DFT results

| Compound | Symmetry | Case | Functional | Remark | Result |
|---|---|---|---|---|---|
| the gas-phase dissociative ionization e⁻ + WF5(NiPr2) → WF4(NiPr2) + F⁺ + 2 e⁻ | - | - | B2GP-PLYP-D3(BJ)//ωB97X-D3(BJ) | not checked against measurements | reaction threshold energy from thermochemistry at 0 K 21.86 eV |
| 4H-SiC | - | C$_\text{Si}$–F$_\text{C}$ center, 4H polytype, charge 0, spin 1/2, on the hexagonal site of Si and the quasi-cubic site of C, about Cs symmetry, nucleus: F with 1 Si at 1.62 Å, part of the defect, 2.4 Å from the atom with the most spin | HSE06 | in a test radical the isotropic part was over 25% off the all-electron value | ¹⁹F principal hyperfine coupling constant (smallest in magnitude) 41.3 MHz; principal value of A(¹⁹F) with the second-largest magnitude 43.0 MHz; largest-magnitude principal value of the ¹⁹F hyperfine tensor 84.2 MHz; core-polarization contribution to the isotropic ¹⁹F hyperfine constant -7.21 MHz |
| am-Ga$_2$O$_3$ | - | Ga atom (bonded to 4 O; to 5 O without the defect; 2.23 Å from the defect) at an O vacancy (charge +2; the missing O was bonded to 3 Ga; nearest metals Ga at 2.1 Å, Ga at 2.1 Å, Ga at 2.2 Å, Ga at 3.1 Å and Ga at 3.1 Å) | r2SCAN | not checked against measurements; a learned potential made the glass; without the cell's charged background, about 0.2 eV higher per unit of positive charge; with the core hole its sign may differ | initial-state Ga 1s binding energy relative to the average for gallium in the defect-free film 0.24 eV; initial-state Ga 1s core-level binding energy shift relative to the same atom in the defect-free structure 0.72 eV |
| ZrPbO$_3$ | Pbam | Re$_\text{Pb}$ center, site 4h, CN = 8 (O), ⟨d⟩ = 2.73 Å, elemental chemical-potential references | HSE06 | an unsure finite-size correction; a hybrid suits this metal reservoir poorly; not checked against measurements | ΔE$_f$(q = +5) with the Fermi energy at the VBM -6.98 eV |
| am-InGaZnO$_4$ | - | O atom (bonded to 3 In and 1 Zn; 2.70 Å from the defect) at an O vacancy holding one H (charge -1; as H on metal; the missing O was bonded to 2 Ga and 1 Zn; nearest metals Ga at 1.5 Å, Ga at 1.5 Å, Zn at 2.0 Å, Zn at 3.8 Å and In at 3.8 Å) | HSE06 on r²SCAN geometries | such values missed their lab check; a learned potential made the glass; metals trap two of the electrons, and in HSE06 such forms are almost never as stable as charge +1 | ¹⁷O quadrupole coupling constant (C_Q) -2.49 MHz |
| a bilayer of α-In2Se3-type In2Te3 (fourfold side down) in AbBcA BcCaB stacking | - | sites lettered from the bottom, anions in capitals | r²SCAN+rVV10 | not checked against measurements; rough, as the gap is nearly or fully closed; a layer's own planes slip at some shifts, so it may keep its form only by symmetry | electrostatic potential difference (vacuum above minus vacuum below) -1864.8 mV; interlayer charge transfer (electrons moved from the lower to the upper layer) -3.13 ×10¹² cm⁻² |
| interstitially incorporated Re in amorphous Cu$_{50}$Zr$_{50}$ | - | initial guess: largest voids, structure relaxed, mean across sites | PBEsol on r²SCAN geometries | the same calculation in r2SCAN missed its lab check; a learned potential made the glass; single hops understate the barrier to diffusion | migration barrier of the lowest-energy single hop, relative to its starting site 0.82 eV |
| WSi$_2$ | I4/mmm | Sb$_\text{Si}$ center | r2SCAN | - | Sb Bader charge -0.04 e; magnetic moment on the Sb atom 0 Bohr magnetons; trace of the relaxation volume tensor 9.5 Å^3; minimum Sb-W distance 2.65 Å; minimum Sb-Si distance 2.69 Å |
| CoSi$_2$(111) without adsorbates, its outer trilayer consisting of one Co plane between two Si planes | - | Zr atom (bonded to 3 N and C, and to 3 Co of the surface) of intact adsorbed ZrCp(NMe2)3, surface coverage 0.91 nm⁻² | r²SCAN on r²SCAN+rVV10 geometries | partly dissociated, with a bond stretched by over 18% | Bader atomic charge q(Zr) in the electronic ground state 2.04 e; QTAIM charge of Zr in the presence of the core hole, including the hole's charge 1.67 e; adsorbate Bader electron gain in the core-hole state (overstates charge transfer) 1.14 |
| amorphous oxide of In and Ga in the atomic ratio 2:1 | - | In atom (bonded to 5 O at 2.09 to 2.21 Å), quenched, defect-free, sample ID 7 | r2SCAN | such values missed their lab check, which had only other elements; a learned potential made the glass; the sign means little, as η is near 1 | ¹¹⁵In NQCC (C_Q) -205 MHz; asymmetry parameter η of the electric field gradient tensor 0.98 |
| periclase (MgO) | - | Sn$_\text{i}$ center, in the lowest-lying minimum on its diffusion path | HSE06 | not checked against measurements | algebraically smallest eigenvalue of P$_{ij}$, the elastic dipole tensor, in the +4 charge state with E$_F$ at the valence-band edge (positive if the crystal expands) 37.2 eV; elastic dipole P$_{mid}$ (intermediate eigenvalue, positive for outward expansion of the crystal), charge +4, E$_F$ = VBM 37.3 eV; largest principal value of the elastic dipole tensor in charge state +4 with the Fermi level at the VBM (positive for lattice expansion) 39.7 eV |
| diffusion of the pair of substitutional Si and a vacancy on Ta sites along the (10-13) twin boundary in WC-type TaN | - | - | r2SCAN | not checked against measurements; not relaxed in its magnetic state | lowest-direction migration energy relative to bulk -1.25 eV; migration barrier in the easiest direction minus the bulk's, plus the segregation energy -4.62 eV |